- α-cristobalite SiO2(101) slab bearing 4.9 single silanols (≡Si-OH) per square nanometer of surface, band of the O-H stretch of OH bonded to Hf and Si (one mode per cell) at the reacting site before the step O-HfCl2(OH)* + H2O → O-HfCl(OH)2* + HCl (earlier: HfCl4 binds at O-H and loses Cl as HCl, then H2O replaces the grafted group's Cl with OH, releasing HCl), supercell cross-section 1.6 nm²: r2SCAN+rVV10 (remark: not checked against measurements) out-of-plane IR intensity per cell 6.2 km/mol
- H/Si(100)-(2×1) at 1 ML coverage (one H on each dimerized Si), band of the skeletal bend at N bonded to two C and Hf (mixed with the symmetric N-C stretch of CH2 bonded to C and N; rock of CH3 bonded to C; the highest in wavenumber of 3 such; one mode per cell) at the reacting site after the step Si-H* + Hf(NEt2)4 → Si-Hf(NEt2)3* + HNEt2, supercell cross-section 1.2 nm²: rev-vdW-DF2 (remark: not checked against measurements; the product may have lower forms) out-of-plane IR intensity per cell 0.1 km/mol